PET-OMAD-S (machine-learned potential) gives MgLu3Rh3ZnCu (Pm) an energy of formation of -0.60 eV/atom.
PBEsol predicts that Y3Sc5C2N2S4 (Cm) has a density of states within about 0.4 eV of the Fermi level of 0.242 states/eV per atom and an energy of mixing from Y4CNS2 and Sc4CNS2 in the P2/m structure of 35.78 meV/atom.
LDA predicts that Bi on the Mo site (site 3 of 3) in Mo7CrN8 (P3m1, No. 156) (sublattice concentration 1/14) (remark: doubtful: it includes the strain energy of another functional's geometry) has a substitution energy of 7.39 eV.
PBEsol predicts that a slab cut parallel to the (100) plane of Y2HfGa2 (thickness t ≈ 14 Å (ordered-cell indices)) has a work function of 3.21 eV.
rev-vdW-DF2 predicts that MoW3O12 (Cm) has a volume of 12.7 Å³/atom.
PBEsol predicts that CaMnAsH (P4/nmm) has a volume of 14.6 Å³/atom.
PET-OMat-S (machine-learned potential) gives ScIn3S6 (P21/m) a volume of 21.5 Å³/atom.
rev-vdW-DF2 predicts that a slab cut parallel to the (10-10) plane of Ti4Nb3Pt2 (film thickness ~8 Å, plane indexed on the ordered lattice, Au replacing the outermost Pt atoms) has a work function of 4.17 eV.
PBEsol predicts that a slab cut parallel to the (11-20) plane of InAu2SbBi2 (thickness t ≈ 9 Å (ordered-cell indices)) (remark: doubtful) has a density of states within about 0.2 eV of the Fermi level of 0.496 states/eV per atom.
r²SCAN+rVV10 gives Ni substituting for N in CN (Pnnm) (1 in 24) a substitution energy of 4.18 eV.
PBEsol gives SrMgCu2Si2 (C2/m) a lattice constant a of 7.174 Å, a lattice constant b of 4.141 Å, a lattice constant c of 7.204 Å, a density of 4.581 g/cm³, a mean distance to the nearest neighbour of 2.583 Å and a mean distance from Cu to its 3 nearest neighbours of 2.404 Å.
PBEsol predicts that the (11-20) surface plane of SrPdAs (P63/mmc, No. 194) (6.4-Å-thick slab) has a mean distance to the nearest neighbour of 2.664 Å, a distance between the film's outermost nuclei of 4.285 Å and a shortest distance between two atoms of 2.394 Å.